DFT results

TaPt6Ga (P4/mmm), neutral Pt vacancy (next to 4 Ga and 8 Pt), 32-atom cell by r2SCAN meta-GGA → average outward relaxation of the first-neighbor shell around the defect -0.054 angstrom, largest atomic shift in the host crystal 0.110 angstrom
Cd1 Se2 Te2 Zn3 (R3m) by PET-OMat-S (machine-learned potential) → atomic volume 28.1 Å^3/atom